GeTe2 (R-3m) by r2SCAN, with independent particles -> thin-film extinction coefficient (k) at λ = 365 nm 2.69, 365 nm refractive index (RI) of the film 2.67
ordered SbTe0.5Se2.5 (Cmcm) by r2SCAN+D4, with independent particles -> thin-film extinction coefficient (k) at λ = 365 nm 2.38, 365 nm refractive index (RI) of the film 2.28
Mg3FeO4 (C2/m) by r2SCAN+U with the gap of HSE06, with independent particles -> thin-film extinction coefficient (k) at λ = 365 nm 0.01, 365 nm refractive index (RI) of the film 1.90
spinel tricobalt tetraselenide by r2SCAN+rVV10 with the gap of HSE06, with independent particles -> thin-film extinction coefficient (k) at λ = 365 nm 1.88, 365 nm refractive index (RI) of the film 3.12